{"formula": "YTa2N4", "sg": "#63", "case": "(001) slab, slab: large", "xc": "DFT-r2SCAN", "adsorption energy of OH by r2SCAN [eV]": -2.75}
{"formula": "SrPd2Ag3", "sg": "#191", "case": "(0001) slab", "xc": "DFT-r2SCAN", "adsorption energy of OH by r2SCAN [eV]": -0.70, "adsorption energy of OOH by r2SCAN [eV]": 2.68, "adsorption energy of OH less that of OOH by r2SCAN [eV]": -3.38}
{"formula": "Nb4GaB", "sg": "#124", "xc": "DFT-r2SCAN", "remark": "−2.23 eV and −2.33 eV on other faces", "adsorption energy of OH by r2SCAN [eV]": -1.939}
{"formula": "TaRhSi", "sg": "Pnma", "xc": "DFT-r2SCAN", "remark": "−1.91 eV on another face", "adsorption energy of OH by r2SCAN [eV]": -1.567}
{"formula": "double perovskite Ba2MgMoO6", "case": "(111) slab, slab: large", "xc": "DFT-r2SCAN", "adsorption energy of OH by r2SCAN [eV]": 0.421}
{"formula": "CuSn2", "sg": "#225", "case": "(111) slab", "xc": "DFT-r2SCAN", "adsorption energy of OH by r2SCAN [eV]": 0.13, "adsorption energy of OOH by r2SCAN [eV]": 3.62, "adsorption energy of OH less that of OOH by r2SCAN [eV]": -3.497}
{"formula": "La2Cu15Zn2", "sg": "R-3m", "case": "slab: large", "xc": "DFT-r2SCAN", "adsorption energy of OH by r2SCAN [eV]": -1.57}
{"formula": "Ta3Al2C", "sg": "P4132", "case": "(110) surface", "xc": "DFT-r2SCAN", "adsorption energy of OH by r2SCAN [eV]": -2.35, "adsorption energy of Cl by r2SCAN [eV]": -2.87, "adsorption energy of Cl less that of OH by r2SCAN [eV]": -0.513}